Simulation summary

Fe₈Rh₃Pd₂Ni₃ (Amm2, orthorhombic); MACE-MPA-0 (machine-learned potential) (remark: without LO-TO splitting); ω_max(Γ) 238 cm⁻¹
RbK₄CuBi₂ (R3̄m, rhombohedral); r2SCAN; mh* (harmonic average over directions) 0.780 m_0; G_Hill 4.37 GPa; E_Hill 11.99 GPa; C11 30.93 GPa; C12 10.99 GPa
Cr₂Mo₅ (C2/m, monoclinic); r²SCAN+rVV10; volume 14.4 Å3/atom
ScInS₂ (P3̄m1, trigonal); r2SCAN; crystal density 4.027 g/cm^3; average distance from each atom to its closest neighbor 2.749 Å; length of lattice vector a 3.743 Å; cell parameter along the c axis 7.610 Å; ⟨d⟩ from the S site to its 3 NNs 2.598 Å
Lu₂Cu₂SrPbS₆ (Amm2, orthorhombic); HSE06; volume 21.2 Å3/atom
SnCd₃Se₄ (Cmmm, orthorhombic); r2SCAN; volume 24.0 Å3/atom
CoPd₂ (Immm, orthorhombic), under biaxial strain of +2.25% in the (001) plane, other dimensions fixed; MEAM (force field); E(ε) − E(0) 23.68 meV atom⁻¹; average in-plane stress (σxx + σyy)/2 (tensile > 0) 11.74 GPa
NaNCO (R3m, rhombohedral), (0001) plane strained biaxially by +2.4%; PBEsol; mh* (harmonic average over directions) 2.549 m_0; E(ε) − E(0) 1.629 meV atom⁻¹; average in-plane stress (σxx + σyy)/2 (tensile > 0) 0.879 GPa
Ag₂CuAlSe₄ (I4̄, tetragonal), +3.6% strain applied along the [001] axis; PBEsol+DMFT; largest local d moment surviving at long times in the paramagnet 0.024 μ_B; largest instantaneous d-shell moment m_inst 0.401 μ_B; quasiparticle mass renormalization 1.004
CuTaVO₆ (P1̄, triclinic), P1̄ chemical order, 67% hetero-pairs; r2SCAN (remark: not the ground state); mh* (harmonic average over directions) 1.182 m_0; max. atomic spin moment ms 0.671 μ_B; ΔE relative to the P1 configuration -8.109 meV atom⁻¹
La₂Co₂ZnCd (P3̄m1, trigonal); r2SCAN (remark: doubtful: a missing or small moment may come from starting with too little spin, or none); volume 21.8 Å3/atom
InGaAl5P7 (R3m), -1% biaxial strain in the (0001) plane; PBEsol; mh* (harmonic average over directions) 0.378 m_0; E(ε) − E(0) 2.388 meV atom⁻¹; average in-plane stress (σxx + σyy)/2 (tensile > 0) -1.838 GPa